Simulation summary

| Crystal | Space group | Case | Functional | Result |
|---|---|---|---|---|
| monoclinic AgSnO5P | C2/c, #15 | (100) slab, top layer O, then O and AgSnOP | r2SCAN meta-GGA | onset of empty surface states below the bulk CB edge 0.42 eV; tensile surface stress τ averaged over in-plane directions 2.1 N/m |
| BN | F-43m | S on N's site next to interstitial H | r2SCAN meta-GGA | metastable (0/+) level relative to the valence band maximum 1.91 eV |